| crystal | space group | theory | result |
|---|---|---|---|
| AgCu2SbSe4 | I-4 | r2SCAN meta-GGA | elastic shear modulus 18 GPa; Young's modulus 49 GPa |
| MnAl2Si | P63/mmc | r2SCAN meta-GGA | maximum local magnetic moment 0.81 μ_B; saturation magnetisation μ_0M_s 0.00 T; abs(P(EF)) 0.00 %; min(E_non-FM) − EFM -12 meV per magnetic atom |
| langasite-type La3Ga5ZrO14 | - | r2SCAN meta-GGA | phononic thermal conductivity κph parallel to the crystallographic a axis at 300 K from the BTE at the r2SCAN level 1.19 W/m·K; lattice contribution to the thermal conductivity along b at 300 K (Boltzmann transport, r2SCAN meta-GGA) 1.19 W/m·K; κL along c at 300 K (r2SCAN-BTE) 1.73 W/m·K; Λ50 at 300 K (phonon BTE, r2SCAN) 4.0 nm; isotopically pure average lattice thermal conductivity at 300 K (r2SCAN, BTE) 1.38 W/m·K; r2SCAN BTE 4ph share of heat-carrying phonon scattering at T = 300 K 21.0 % |
| inverse perovskite Ba3SiO | - | r2SCAN meta-GGA | lattice thermal conductivity along the most conductive direction at 300 K (BTE, r2SCAN) 1.44 W/m·K |
| Pt2Cu | P-3m1 | r2SCAN meta-GGA | calculated band gap 0.00 eV |
| ZrMoN | P4/nmm | r2SCAN meta-GGA | degree of current spin polarization (negative when minority-spin dominated) 0.00 %; minimum directional plasma frequency 4.69 eV; plasma frequency maximized over polarization directions 5.14 eV; resistivity–mean free path product 12.5 10⁻¹⁶ Ω m²; ρ0λ along the optimal transport axis 12.2 10⁻¹⁶ Ω m²; ρλ along the worst axis 13.2 10⁻¹⁶ Ω m² |
| In2GeS (112) | P-4m2 | r2SCAN+rVV10 | E_surf 0.58 J/m² |
| Sc5Sb3Te2 | Immm | r2SCAN+rVV10 | incompressibility 70 GPa |
| NaGeN | P63mc | r2SCAN+rVV10 | maximum M2 (longitudinal acoustic mode) 7.95 10⁻¹⁵ s³/kg; maximum Brillouin figure of merit n⁷p²/(ρv) 99.0 10⁻⁹ m² s/kg; pressure derivative of the average refractive index (dn/dP) -2.83 10⁻³ per GPa; largest stress-optical coefficient 13.06 per TPa |
| Y2Ni3Sn5 | Cmc21 | r2SCAN meta-GGA | incompressibility 92 GPa |
| TiSe5 | Cmcm | r2SCAN+rVV10 | average volume per atom 24.4 A^3/atom |
| yttrium hexaboride (YB6) | Pm-3m | r2SCAN, for the best-conducting or the mean polarisation | ħω_p of the lowest plasmon (most conductive polarisation or polarisation average) 1.90 eV |